Zn4SeS3 (P-43m), substitutional Si on the S site (SiS), chemically ordered alloy; G₀W₀@r2SCAN + r2SCAN relaxation energies (remark: an unsure finite-size correction; the host's gap may be too narrow; not converged with the cell's size; not checked against measurements); (4+/2+) charge transition level above the VBM 0.68 eV